Computed values

Ba2 Fe1 H6 [Fm3̄m]
functional: WC
formation energy per atom: -0.5 eV per atom

B1 HfN, biaxially strained by +1% in the (111) plane
functional: r2SCAN
electron-phonon resistivity at 300 K: 17 micro-ohm cm
measured: unstrained HfN (rock-salt, Fm-3m): resistivity = 33 μΩ cm (bulk, approximate)

Ni1 Si4 Ti1 [R3̄m]
functional: LDA
K0: 149 GPa

2H-CrS2 [P63/mmc], +1.8% shear strain between [11-20] and [0001]
functional: r2SCAN+D3(BJ)
E_strained − E_unstrained: 0.141 meV atom⁻¹
tangential stress: 0.153 GPa

1T-PtS₂
functional: rVV10
lowest ω_opt(Γ) (< 0 if imaginary): 275.0 cm-1

Cd4 Se5 Te1 Zn2 [P3m1], 0.5 GPa
functional: HISS+SOC
calculated band-gap energy: 0.8 eV

Bi1 Li1 Zr1 [P4/nmm], in the unit cell of ScZrBi
functional: HSEsol
density of states within about 0.2 eV of the Fermi energy: 0.607 states/eV per atom

Ca1 Mn3 O6 [R3]
functional: r2SCAN50
net magnetic moment μ: 0.1 μB/atom

Pb1 S4 Te2 Zn5 [Cm]
functional: r2SCAN+rVV10
calculated direct band gap: 1.687 eV

Bi3 Sb1 Se2 Te4 [R3m]
functional: GW (G0W0 from HSE06)
calculated band-gap energy: 0.9 eV

Al1 As1 Ga1 In2 P3 [Cm]
functional: MACE-MPA-0 (machine-learned potential)
average volume per atom: 24 Å³/atom

Ag2 Al1 Sr2 [Immm]
functional: PBEsol
density of states within about 0.2 eV of the Fermi energy: 0.571 states/eV per atom
polycrystalline shear modulus in the Voigt-Reuss-Hill approximation: 19.05 GPa
VRH Young's modulus: 49.87 GPa
Drude plasma energy ħω_p averaged over directions: 3.947 eV
orientationally averaged ρλ figure of merit: 18.00 10⁻¹⁶ Ω m²
νH: 0.309

zinc blende MgSe, biaxially strained by +1.5% in the (111) plane
functional: r2SCAN
E_strained − E_unstrained: 3.325 meV atom⁻¹
mean in-plane stress σ∥ (positive = tensile): 1.359 GPa

Al1 Ti1 Zn1 [P6̄m2], in the unit cell of TiZnGa
functional: optPBE-vdW
remark: without LO-TO splitting
highest phonon wavenumber at q = 0 (without LO–TO splitting): 354 cm-1

Ag2 Cd1 I4 [P4̄2m]
functional: PET-OMat-S (machine-learned potential)
lowest ω_opt(Γ) (< 0 if imaginary): 27.66 cm-1

Ag1 Co1 In1 Pd1 [Pmmm]
functional: PBEsol
remark: doubtful: it relaxed to a cell whose proportions differ from the given one's by over 8%
average volume per atom: 15 Å³/atom

Ru2 Si1 Ta1 [P4/mmm]
functional: PET-OMAD-S (machine-learned potential)
remark: without LO-TO splitting
highest phonon wavenumber at q = 0 (without LO–TO splitting): 366 cm-1

K3 S3 Sb1 [R3m]
functional: SevenNet-0 (machine-learned potential)
formation energy per atom: -0.9 eV per atom

T′-La₂CuO₄ [I4/mmm], biaxially strained by -1% in the (001) plane
functional: PBEsol+DMFT
max. long-lived d moment (PM state): 0.166 Bohr magnetons
max. d-shell μ_inst: 0.744 Bohr magnetons
m*/m_band: 1.546

Br3 Cd1 I3 In1 Tl1 [P1]
functional: LDA
remark: doubtful: it relaxed to a cell whose proportions differ from the given one's by over 8%
hole effective mass (harmonic mean over directions): 1.182 m0
ω_max(Γ) of the simulation cell: 180.8 cm-1
energy of mixing ΔE_mix (reference states: TlCdInBr₆ and TlCdInI₆, both in space group P312): -9.803 meV atom⁻¹

Br1 Ca1 Cl5 Li2 Mg1 [P1]
functional: r2SCAN
remark: doubtful
electron effective mass m*: 1.24 m0

Ir1 Ni3 Ti2 [R3̄m]
functional: PBEsol
K0: 224 GPa

Cd2AlPN4 [Pmn21]
functional: PBEsol
remark: doubtful
average ε∞: 5.910
direction-averaged n(0): 2.431

ZnInPTe [R3m]
functional: r2SCAN+SOC
average volume per atom: 27 Å³/atom